According to r2SCAN+U, TaMoO4 [P-421m] has a formation energy per atom of -2.73 eV atom⁻¹.
According to r2SCAN+rVV10, Rb3SbTe4 [R3c] has a V/N of 41.6 Å3/atom.